Simulation summary

[MACE-MPA-0 (machine-learned potential)] tetragonal Sc8SnBi3 in No. 107: speed of sound (shear waves, polycrystal) = 2.187 km s⁻¹, Debye temperature ΘD from the average sound velocity = 249.6 K
[r²SCAN+D3(BJ)] tetragonal CdGeN2 in No. 122, (110) surface plane, film 6.9 angstroms in thickness: CBM depth below vacuum = 4.46 eV
[r2SCAN meta-GGA] CdHg2ZnS4 in R3m, neutral S vacancy (next to 3 Cd and 1 Hg), 32-atom cell, from the pure elements (remark: doubtful): formation energy = 1.99 eV
[DFT-LDA] CoC4N2H4Cl2, freestanding sheet: E_vac − EF = 4.93 eV
[r2SCAN meta-GGA] orthorhombic La2Pd4Ga3Si in No. 21, Si_Ga[0] defect (4-fold site), pure-element reservoirs, 30-atom supercell: formation energy = -0.07 eV
[DFT-LDA] Fe2PdNi6, (001) slab, approximately 7 Å thick, indexed in the ordered unit cell, with Mn on the outermost Ni sites: E_vac − EF = 3.55 eV
[r²SCAN-L] tetragonal Cu14ZnIn in No. 123, Vac_Cu[0] defect (site 4 of 5), 32-atom simulation cell: electronic density of states near the Fermi level (within about 0.4 eV) = 0.301 states/eV per atom
[r²SCAN+D3(BJ)] monoclinic NbMo4CuAl2 in No. 6: electronic density of states near the Fermi level (within about 0.4 eV) = 0.558 states/eV per atom
[r2SCAN meta-GGA] anti-CdI2-type Ti2O in P-3m1, F substituting for O, 1 in 9: lattice constant a = 2.955 angstrom, c = 4.844 angstrom, average nearest-neighbor distance at the 6-coordinate dopant site = 2.225 angstrom, atomic volume change ΔΩ/Ω0 = 0.853 %
[r²SCAN+SOC] orthorhombic La2CuO4, Ga_Cu defect, site fraction 1/4 (remark: doubtful: it includes the strain energy of another functional's geometry): ΔE_sub = -2.26 eV
[DFT (PBEsol)] rhombohedral Rh3S8 in No. 148, S_i[0] defect, 33-site supercell, μ_Rh at the Rh-rich limit: formation energy = 3.52 eV
[r2SCAN meta-GGA] Mg2Cd3HgTe6 in P3m1: lattice constant a = 4.623 angstrom, c = 22.56 angstrom
[r2SCAN meta-GGA] rhombohedral Al2B2P3Sb in No. 160, (11-20) surface plane, film 7.3 angstroms in thickness: ionization energy = 5.23 eV
[HISS] CaFAt, freestanding sheet: theoretical largest gap near EF = 4.527 eV, theoretical highest occupied to lowest unoccupied eigenvalue gap = 4.527 eV
[r2SCAN meta-GGA] Mo2STe3, Se_Te defect (site 2 of 3) in a sheet, site fraction 1/18 (remark: doubtful): CBM depth below vacuum = 4.25 eV
[DFT-LDA] tetragonal Ti3ZnAl2 in No. 123, Si_Al defect, site fraction 1/18: electronic density of states near the Fermi level (within about 0.4 eV) = 0.913 states/eV per atom
[DFT (PBEsol)] triclinic Mg6InBi5 in No. 2: bulk modulus K = 41 GPa
[DFT (PBEsol)] tetragonal MgFeRh4Al2 in No. 123, Mg_Al[0] defect (site 2 of 2), 32-atom simulation cell: mean radial displacement of the defect's first coordination shell (positive outward) = 0.045 angstrom, largest displacement of a host atom = 0.045 angstrom
[r2SCAN meta-GGA] orthorhombic In4AlAs2Sb3 in No. 44, (100) surface plane, film 8.9 angstroms in thickness: specific surface energy = 0.48 J m⁻²
[optPBE-vdW] monoclinic Rb2ZrCl4Br2 in No. 12, (010) surface plane, film 7.2 angstroms in thickness: CBM depth below vacuum = 3.76 eV
[B1WC] Ca4IrO6 in R-3c, Nb substituting for Ir, 1 in 4 (remark: doubtful: the cells may be in different spin or electronic states, so their differences needn't come from the stated change): theoretical largest gap near EF = 2.219 eV
[HISS] Co3PtPd2, (100) slab, around 11 Å in thickness, indices relative to the ordered structure's axes: theoretical band gap Eg = 0.00 eV
[DFT (PBEsol)] CaCo4As2 in P42/mnm: average volume per atom = 13.3 Å³/atom
[DFT (PBEsol)] orthorhombic KSc2F7 in No. 65, Ti_Sc defect, doped with 25% titanium: total spin moment per cell = 1 Bohr magnetons, maximum local spin moment = 0.791 Bohr magnetons
[r²SCAN+rVV10] hexagonal NiSn in No. 191, (10-11) surface plane, film 8.3 angstroms in thickness (remark: doubtful: it includes the strain energy of another functional's geometry): specific surface energy = 1.44 J m⁻²
[HSE06 hybrid DFT] hexagonal Ti2W2AlC3 in No. 186: formation enthalpy = -0.57 eV/atom
[HISS] M'-type LuTaO4, Pd_Lu defect, site fraction 1/4 (remark: doubtful): theoretical largest gap near EF = 2.413 eV
[MACE-MPA-0 (machine-learned potential)] Mo3Ir in Pm-3n, Sn substituting for Ir, 1 in 8: ΔE_sub = 0.99 eV
[r²SCAN+rVV10] monoclinic TiTaO4 in No. 13, (001) surface plane, film 10.0 angstroms in thickness: maximum local spin moment = 0.780 Bohr magnetons
[DFT (PBEsol)] monoclinic Tl2Cu2ZrS4 in No. 12, (010) surface plane, film 5.6 angstroms in thickness: ionization energy = 4.69 eV
[r2SCAN meta-GGA] orthorhombic NbRu2NiAl2 in No. 38: electronic density of states near the Fermi level (within about 0.4 eV) = 0.523 states/eV per atom
[r²SCAN-L] monoclinic Ag2SnSb in No. 11, H_i[0] defect, pure-element reservoirs, 32-atom supercell (remark: doubtful: it includes the strain energy of another functional's geometry): formation energy = 0.71 eV